First-principles data

## interstitial H in amorphous In-Ga-Zn oxide (In:Ga:Zn = 4:1:1), 174-atom sample no. 1
r2SCAN + transition-state theory results
remark: a learned potential made the glass; not checked against measurements
ratio of the proton's diffusivity to the deuteron's (at 100 °C): 1.7
ratio of the proton's diffusivity to the deuteron's (at 200 °C): 1.5
ratio of the proton's diffusivity to the deuteron's (at 300 °C): 1.4
ratio of the proton's diffusivity to the deuteron's (at 400 °C): 1.4

## bare Pt(111), ordered monolayer of the alcohol C18H38O (R-OH → RO* + ½ H2, R = octadecyl), 3.75 molecules per nm², 1 per cell
rev-vdW-DF2 results
remark: not checked against measurements
reaction energy per molecule (from the uncoated surface and the gas, negative if favourable): -1.16 eV
reaction energy per area (from the uncoated surface and the gas, negative if favourable): -4.4 eV/nm²
work function of the uncoated surface: 5.99 eV

## interstitial H in amorphous In-Hf-Zn oxide (In:Hf:Zn = 3:1:2), 145-atom sample no. 5
DD-PBE0 + transition-state theory with r2SCAN prefactors results
remark: a learned potential made the glass; the activation energy is too high, to judge by measurements on In-Ga-Zn oxides
log10 of the defect's diffusivity in cm²/s (at 100 °C, Fermi level at the conduction band minimum, with trapping at charge -1): -22.0
log10 of the defect's diffusivity in cm²/s (at 200 °C, Fermi level at the conduction band minimum, with trapping at charge -1): -17.7
log10 of the defect's diffusivity in cm²/s (at 300 °C, Fermi level at the conduction band minimum, with trapping at charge -1): -14.9
log10 of the defect's diffusivity in cm²/s (at 400 °C, Fermi level at the conduction band minimum, with trapping at charge -1): -12.9

## second transition state in the aqueous cleavage of the Si-Cl bond of Si(SiH3)3-Cl (a cluster model of silicon after a halogen's etch) by acid hydrolysis with H3O⁺, 4 further explicit waters, etchant at 1 mol/L, associative path; at this point: Si-Cl breaks and 2 H transfers
ωB97M-V/SMD//B3LYP-D4 results
Si-Cl Wiberg bond order (bond to the leaving group): 0.18
intrinsic atomic orbital charge on the central Si: 0.39 e
intrinsic atomic orbital charge on the leaving Cl: -0.67 e

## TaN (space group Fm-3m), cleavage on the (111) plane, cut between atomic planes 1.27 Å apart, with Ta outermost on one side and N on the other
r²SCAN results
remark: in r2SCAN the structure is unstable, or nearly so, even before it's strained
traction (at a rigid opening of 1.4 Å): 19.4 GPa
traction (at a rigid opening of 1.9 Å): 8.21 GPa
traction (at a rigid opening of 2.6 Å): 3.26 GPa
traction (at a rigid opening of 3.6 Å): 1.04 GPa

## amorphous In-Ga mixed oxide with a molar In-to-Ga ratio of 3:1, O atom (bonded to 3 In and 1 Ga; 3.40 Å from the defect) at interstitial H (charge +1; as a hydroxyl; nearest metals In at 2.5 Å, In at 2.7 Å, In at 2.9 Å, In at 3.2 Å and In at 3.3 Å)
LAK on r2SCAN geometries results
remark: such values missed their lab check; a learned potential made the glass
quadrupole coupling C_Q of ¹⁷O: 3.17 MHz

## reaction 3 MoO2Br2(g) + 4 NH3(g) → Mo(s) + 2 MoOBr3(g) + 2 H2(g) + 2 N2(g) + 4 H2O(g)
ωB97M-V with measured sublimation enthalpies results
remark: this method missed its lab check
reaction enthalpy at 298 K: 0.40 eV

## gas-phase protolysis Co(tmeda)Cl2 + H2O2 → Co(tmeda)(OOH)Cl + HCl, tmeda: tetramethylethylenediamine
collision-limit rate theory on PW6B95-D3(BJ)//ωB97X-D3(BJ) results
remark: the same calculation in ωB97M-V missed its lab check on rates; no saddle was found, and the real rate may be far lower
log10 of an upper bound on the rate constant in cm³ molecule⁻¹ s⁻¹ (100 °C, high-pressure limit): -19.9
log10 of an upper bound on the rate constant in cm³ molecule⁻¹ s⁻¹ (200 °C, high-pressure limit): -17.7
log10 of an upper bound on the rate constant in cm³ molecule⁻¹ s⁻¹ (300 °C, high-pressure limit): -16.3
log10 of an upper bound on the rate constant in cm³ molecule⁻¹ s⁻¹ (400 °C, high-pressure limit): -15.3

## the reaction Rh(EtCp)(cod)* → Rh(cod)* + (EtCp)* on Rh(211) precovered with 11.2 H per nm², 1.78 nm² cell, cod: 1,5-cyclooctadiene
harmonic transition-state theory on r2SCAN+rVV10//rev-vdW-DF2 results
remark: the same calculation in rev-vdW-DF2 missed its lab check on clean surfaces' barriers; an adsorbate's ring lies on the surface, and has nearly left its metal; the slab's lower magnetic state isn't used; may be too fast, as any rise to the separated fragments isn't counted
log10 of the forward rate constant in s⁻¹ (200 °C): 10.8
log10 of the forward rate constant in s⁻¹ (300 °C): 11.2
log10 of the forward rate constant in s⁻¹ (400 °C): 11.5

## amorphous Ga-Zn mixed oxide with a molar Ga-to-Zn ratio of 5:1, O atom (bonded to 3 Ga at 1.85 to 1.90 Å) (the higher in coupling of 2 such), defect-free, quenched sample 3
r2SCAN with semicore states results
remark: such values missed their lab check; a learned potential made the glass
quadrupole coupling C_Q of ¹⁷O: 6.26 MHz

## α-Al2O3 (space group R-3c), C on O's site next to Hf on Al's site, in its lowest form at each charge
HSE results
remark: the supercell may bias an open shell's anisotropy; not checked against measurements
transition level above the valence band top at a hydrostatic volume change of -1.5% (0/-1): 4.641 eV
transition level above the valence band top at a hydrostatic volume change of +1.5% (0/-1): 4.543 eV
transition level above the valence band top at -2% biaxial strain in the (001) plane (0/-1): 4.675 eV
transition level above the valence band top at +2% biaxial strain in the (001) plane (0/-1): 4.303 eV
transition level above the valence band top at -1% strain under uniaxial stress along [100] in the most favourable orientation (0/-1): 4.600 eV
transition level above the valence band top at +1% strain under uniaxial stress along [100] in the most favourable orientation (0/-1): 4.535 eV

## regular oxygen atom near the interface of Si4O5N2 on silicon(001), 0.2 Å into the Si from interface 1, total charge +1, reaction: H in a bond of the channel → H on the interface's O
HSE results
remark: one path at one site in one model; an end point may not be fully relaxed; the reactants have a lower arrangement; not checked against measurements
reaction energy (final less initial state): -0.28 eV

## gaseous AlMe(OEt), name: ethoxo(methyl)aluminium
G0W0@ωB97X-D3(BJ)//ωB97X-D3(BJ) results
remark: not checked against measurements
binding energy of occupied level 1 (counted from the highest, with levels of like energy grouped): 7.6 eV
binding energy of occupied level 2 (counted from the highest, with levels of like energy grouped): 10.6 eV
binding energy of occupied level 3 (counted from the highest, with levels of like energy grouped): 11.0 eV
binding energy of occupied level 4 (counted from the highest, with levels of like energy grouped): 11.2 eV
binding energy of occupied level 5 (counted from the highest, with levels of like energy grouped): 11.9 eV
binding energy of occupied level 6 (counted from the highest, with levels of like energy grouped): 13.3 eV

## the gas-phase dissociative ionization e⁻ + Hf(NMe2)3(O2CH) → Hf(NMe2)2(O2CH) + NMe2⁺ (rearranged) + 2 e⁻
B2GP-PLYP-D3(BJ)//ωB97X-D3(BJ) results
remark: not checked against measurements
thermochemical threshold energy at 0 K: 10.02 eV

## amorphous In2O3, O atom (neighbours In at 2.00 Å (which has 5 O), In at 2.08 Å (6 O), In at 2.11 Å (5 O)), defect-free, quenched sample 7, 1 eV broadening, energy scale calibrated to ZnO's measured peak
r2SCAN with a full core hole results
remark: not checked against measurements; a learned potential made the glass
peak cross-section of the O K-edge absorption (1st of 3 peaks): 0.74 Mb
peak cross-section of the O K-edge absorption (2nd of 3 peaks): 0.98 Mb
peak cross-section of the O K-edge absorption (3rd of 3 peaks): 0.62 Mb

## interstitial Pb atom in amorphous hydrogenated silicon nitride, a-SiN:H, containing 20 at.% H, charge 0, mean over cells' lowest sites
r²SCAN results
remark: not checked against measurements; the glass is a bond-switching model; the guest binds to a flaw of the glass in some cells
solution energy (against bulk Pb): 1.46 eV
solution energy (against a free Pb atom): -1.35 eV

## HfZrO4 (space group Pc, No. 7), Ti_Hf–F_O, polar orthorhombic phase, Hf and Zr in alternate (001) planes, charge -1, spin 1, on the O site with 2 Hf and 1 Zr at a mean 2.11 Å, about C1 symmetry, nucleus: O with 2 Zr at 2.11 to 2.18 Å, 1 Ti at 2.16 Å and 1 Hf at 2.17 Å, 2.16 Å from the atom with the most spin
HSE results
principal ¹⁷O hyperfine value (smallest in size): 1.51 MHz
principal ¹⁷O hyperfine value (middle in size): 2.26 MHz
principal ¹⁷O hyperfine value (largest in size): 3.59 MHz
core-polarization part of the isotropic ¹⁷O hyperfine coupling: 0.23 MHz

## polar orthorhombic HfO2 (space group 29) with cation-site La at 6.25% and compensating O vacancies on 1.56% of the O sublattice, (111) film at +2% biaxial strain, one quasi-random Hf30La2O63 cell, lowest unconstrained path found for polarization reversal in 32 formula units
HSE06 on r2SCAN+rVV10 geometries results
remark: not checked against measurements
switching barrier: 43.0 meV per formula unit

## first intermediate in the aqueous cleavage of the Si-Si bond of SiF3-Si(SiH3)(GeH3)2 (a cluster model of SiGe) by HF, 3 further explicit waters, etchant at 1 mol/L, associative path; at this point: adduct
ωB97M-V/SMD//B3LYP-D4 results
Si-Si Wiberg bond order (bond to the leaving group): 0.87
intrinsic atomic orbital charge on the central Si: 1.72 e
intrinsic atomic orbital charge on the leaving Si: -0.19 e

## H-terminated Si(111) with 7.8 H per nm² replaced by F, one impact of a neutral 50 eV Ar atom, incident along the normal, on a line that passes 1.72 Å from F 1.6 Å above the top and 1.72 Å from Si at the top, slab at 0 K, at the moment of the greatest force on the projectile
r2SCAN molecular dynamics results
remark: one trajectory, not a mean
force on the projectile: 69.2 eV/Å
distance from the projectile to the nearest Si atom: 1.39 Å
kinetic energy of the projectile: 12.83 eV

## aqueous-phase Si–N bond breaking by H3PO4 in silicon nitride modeled by the SiF3-NHSi(NH2)3 cluster, 3 further explicit waters, etchant at 1 mol/L, associative path
r2SCAN-D4/SMD//B3LYP-D4 results
remark: this method missed its lab check; ωB97M-V's Si-N barriers are far below those from measured etch rates
Gibbs energy barrier at 25 °C (largest rise from the reactants or any minimum reached first): 28.5 kJ/mol
log10 of the Eyring rate per bond in s⁻¹ (25 °C, 1 mol/L of etchant): 7.8

## Ga dangling bond back-bonded to three N atoms near the interface of SiO2 on the polar faces of Al0.25Ga0.75N, 0.6 Å into the Al0.25Ga0.75N from interface 1, the metal face, (0001), of Al0.25Ga0.75N against SiO2, total charge 0, reaction: Ga-H + H′2 → Ga-H′ + HH′
RPBE results
remark: one path at one site in one model; more than one step, with one saddle converged; not checked against measurements
energy of the transition state relative to the neutral passivated site alone and H2 in the gas: 1.09 eV

## zinc-blende ZnS(110) with 1 ML of H2S (one per surface Zn), one-third dissociated into SH and H, band of the bend of SH bonded to three Zn (the higher in wavenumber of 2 such; one mode per cell) at the reacting site before the step S-H* + HfCl4 → S-HfCl3* + HCl, 1.2 nm² cell
r2SCAN+rVV10 results
remark: not checked against measurements
infrared intensity (per cell, field normal to the surface): 0.0 km/mol

## Ni(acac)2 adsorbed on Ni/Si-terminated NiSi(111) precovered with 2.6 H per nm², 1.54 nm² cell, acac: acetylacetonate
optB88-vdW//rev-vdW-DF2 results
remark: the same calculation in rev-vdW-DF2 missed its lab check on clean surfaces
adsorption energy (negative if bound): -2.59 eV